Simulation summary

* a-SiO₂ with a surface fluorine concentration of 4.1 at./nm², etch step (*O)2SiF2 + HF(g) + H2O(g) → (*O)SiF3 + *OH + H2O(g) (HF breaking the Si-O back bond, with H2O as the proton's relay; once the site has reacted with 1 HF), attack on the 1.60 Å bond of the Si with pre-reaction bonds to F (1.56, 1.57 Å) and O (1.60, 1.60 Å), in a cell of 1.45 nm²: r2SCAN+rVV10 (remark: not checked against measurements; one patch of a glass that a learned potential made; one site of one small amorphous model; the surface is metastable, as it has a lower form) co-adsorption energy of the two reactant molecules (negative if bound) -1.09 eV, reaction energy ΔE_r (free reactants → free products) -0.73 eV, energy of the adsorbed products relative to the separated reactants -1.31 eV, energy required to desorb the volatile reaction product 0.57 eV